DFT results

| crystal | symmetry | system | method | theoretical band-gap energy [eV] |
|---|---|---|---|---|
| MgCd5Se4Te2 | P31m, trigonal | at the lattice parameters of MgZn5Se4Te2 | optB88-vdW | 1.2 |